Simulation summary

Crystal; System; Theory; Remark; Quadrupole coupling C_Q of ⁶⁷Zn [MHz]
underdense amorphous InGaZnO₄ of density 5.24 g/cm³; "Zn atom (bonded to 4 O; to 3 O without the defect; 2.38 Å from the defect) at interstitial H (charge -1; as a hydroxyl; nearest metals Zn at 2.4 Å, Zn at 2.5 Å, Zn at 2.6 Å, In at 3.1 Å and Ga at 3.3 Å)"; HSE06 on r2SCAN geometries; "such values missed their lab check; a learned potential made the glass; metals trap two of the electrons, and in HSE06 such forms are almost never as stable as charge +1; includes a lasting rearrangement of the glass"; 14.8